compound, system, method, remark, result
wurtzite AlN with Ca on 8.33% of the cation sites and Sn on 8.33% of the cation sites, "stress-free, one quasi-random Al40Ca4Sn4N48 cell, single domain", LDA, not checked against measurements, elastic stiffness constant C11 331 GPa; elastic stiffness constant C12 133 GPa; elastic stiffness constant C13 115 GPa; elastic stiffness constant C33 306 GPa; elastic stiffness constant C44 94 GPa
isolated Cu adatom on Cu(111) with in-surface Zr at a concentration of 1/4 ML, -, transition-state theory on r2SCAN+rVV10, not checked against measurements; the added element's arrangement is assumed, hopping rate per path in the easiest direction at 25 °C 2.7 s⁻¹; hopping rate per path in the easiest direction at 100 °C 800 s⁻¹; hopping rate per path in the easiest direction at 250 °C 530000 s⁻¹; hopping rate per path in the easiest direction at 400 °C 1.9e+07 s⁻¹
gas-phase ligand exchange Ru(C2H5)Cp(CO)2 + AlH3 → RuH(C2H5)(CO)2 + AlH2Cp, -, PW6B95-D3(BJ)//ωB97X-D3(BJ), not checked against measurements, "TS enthalpy at 298 K relative to separated reactants (singlet pathway, step 1 of 2) 35.7 kJ mol⁻¹"
H interstitial in amorphous In-Zn-O (In:Zn = 1:3), "charge +1, as a hydroxyl whose O is bonded to Zn at 1.98 Å, In at 2.17 Å, Zn at 2.33 Å, with the next O 1.75 Å from H", r²SCAN, a learned potential made the glass; this method's wavenumbers just missed their lab check, O-H stretching frequency in the harmonic approximation 3117 1/cm; R_O-H 0.996 Å; H Bader charge 0.61 e
alpha-quartz SiO2, "Te substituting for O, charge 0, atom: Si with 3 O at 1.61 to 1.62 Å and 1 Te at 2.40 Å, 2.4 Å from the defect", r2SCAN ΔSCF, such values missed their lab check; the frozen core may make Si's shifts 10 to 20% too large, Si 2p core-level shift relative to the perfect crystal -0.72 eV; Si 2p initial-state CLS vs. defect-free bulk -0.06 eV; screening contribution to the Si 2p binding-energy shift with respect to the pristine crystal -0.66 eV
Ru(cyclo[C(CHCH3)CHCHCHCH]) adsorbed on Ru(0001), -, rev-vdW-DF2, this method missed its lab check, formation energy E_f with respect to solid ruthenium and gaseous CH4 and H2 6.34 eV
amorphous oxide with a metal composition of In:Ga:Zn = 4:1:1, "Ga atom (bonded to 4 O at 1.80 to 1.90 Å), defect-free, quenched sample 4", HSE06 on r2SCAN geometries, such values missed their lab check; a learned potential made the glass, ⁷¹Ga quadrupolar coupling constant C_Q -19.7 MHz
amorphous oxide with a metal composition of In:Ga:Zn = 10:1:1, "In atom (bonded to 6 O; 3.73 Å from the defect) at an O vacancy holding one H (charge +1; as H on metal; the missing O was bonded to 4 In; nearest metals In at 2.1 Å, In at 2.2 Å, In at 2.3 Å, In at 2.6 Å and In at 3.5 Å)", r²SCAN, "not checked against measurements; a learned potential made the glass; without the cell's charged background, about 0.2 eV higher per unit of positive charge; with the core hole its sign may differ", "In 1s binding energy shift in the initial-state approximation, relative to the In mean in the pristine film 0.18 eV; initial-state In 1s core-level binding energy shift relative to the same atom in the defect-free structure 0.00 eV"
antipolar Pbca HfO2 (001) slab in vacuum (6 cation layers), "indexed on a 10.0 × 5.2 × 5.0 Å cell, with 2 × (O replaced by NH) on each face per 52 Å² cell", one-shot HSE06 on r2SCAN+rVV10 orbitals and geometries, not checked against measurements, "E_surf (mean of both faces, relative to the crystal and free NH3 and H2O at 0 K) 2.11 J/m^2; ΔE vs. bulk m-phase (P21/c) and free NH3 and H2O at 0 K 627.9 meV per cation; parent bulk phase energy with the monoclinic (P21/c) bulk set to zero 56.9 meV per cation; ΔE_rxn of the bare slab with NH3, evolving H2O, per O exchanged for NH (negative if exothermic) 0.578 eV"
an isolated pair of neutral Mn and Hf atoms, "lowest electronic state found, relative to the separate atoms", scalar-relativistic ωB97M-V, not checked against measurements, interaction potential at an internuclear distance of 0.3 Å 9916.5 eV; interaction potential at an internuclear distance of 0.35 Å 6586.3 eV; interaction potential at an internuclear distance of 0.4 Å 4457.9 eV; interaction potential at an internuclear distance of 0.45 Å 3088.8 eV; interaction potential at an internuclear distance of 0.5 Å 2198.4 eV; interaction potential at an internuclear distance of 0.6 Å 1181.7 eV
rutile cell of 8 TiO2 formula units with 2 Ti replaced with Mg and 2 O atoms removed, "lowest arrangement found, stress-free, space group P1, the ideal rutile cell's axes a ≤ b, single domain at 0 K and fixed strain", PBEsol, the same calculation in r2SCAN+rVV10 missed its lab check; the rutile cell is probably only metastable; undoped rutile TiO2 comes out much too soft, ⟨εs⟩ 24.0; static dielectric constant ε0 in the a direction 25.8; static permittivity in the b direction 26.5; c-axis static κ 19.6
"BF3 adsorbed on fluorinated α-Al2O3(0001), with 15.3 bridging F per nm²", "coverage 0.73 per nm², intact", r2SCAN+rVV10, -, closest nonbonded contact between adsorbate B and surface F 3.04 Å; maximum adsorption-induced B–F bond length change 0.002 Å